First-principles data

CHGNet 0.3.0 (machine-learned potential) gives ordered Ge0.5Si0.5O2 in Pc (under biaxial strain of +1.5% in the (001) plane) an E_strain of 1.120 meV atom⁻¹ and a half-trace of the in-plane stress tensor (compression negative) of 0.755 GPa. PET-OMat-S (machine-learned potential) predicts that ZrTi3Si3Ge in Pm (+3.6% biaxial strain in the (001) plane) has an E_strain of 30.55 meV atom⁻¹ and a half-trace of the in-plane stress tensor (compression negative) of 8.104 GPa. DFT-PBEsol gives wurtzite BeO in P63mc (+0.5% biaxial strain in the (0001) plane) an E_strain of 0.477 meV atom⁻¹ and a half-trace of the in-plane stress tensor (compression negative) of 2.598 GPa. PBE+D4 predicts that In2GaAs3 in I-4m2 (under biaxial strain of +1.2% in the (001) plane) has an E_strain of 1.884 meV atom⁻¹ and a half-trace of the in-plane stress tensor (compression negative) of 0.902 GPa. PET-MAD-S 1.6 (machine-learned potential) gives Li4Au3Cu3Ge2 in Cm (under biaxial strain of +3.6% in the (010) plane) an E_strain of 16.60 meV atom⁻¹ and a half-trace of the in-plane stress tensor (compression negative) of 4.367 GPa. PET-MAD-S 1.6 (machine-learned potential) gives ordered Zr0.5Ti0.5Se2 in I-4m2 ([100] axis strained uniaxially by -1.5%) an E_strain of 3.326 meV atom⁻¹ and a uniaxial tensile stress (negative in compression) of -2.947 GPa. DFT-PBE predicts that YAl3N4 in Cmmm (under biaxial strain of +3% in the (001) plane) has an E_strain of 26.76 meV atom⁻¹ and a half-trace of the in-plane stress tensor (compression negative) of 13.62 GPa. GFN1-xTB (tight binding) predicts that Si4GeSn3 in P2 (-3% biaxial strain in the (001) plane) has an E_strain of 11.60 meV atom⁻¹ and a half-trace of the in-plane stress tensor (compression negative) of -2.447 GPa.